Computed values

With r2SCAN with semicore states, we obtain for an O atom (bonded to 2 In and 1 Zn at 1.90 to 2.12 Å) in amorphous In-Ga-Zn oxide (In:Ga:Zn = 10:1:1) (defect-free, quenched sample 7) (remark: such values missed their lab check; a learned potential made the glass) a quadrupole coupling C_Q of ¹⁷O of 4.17 MHz.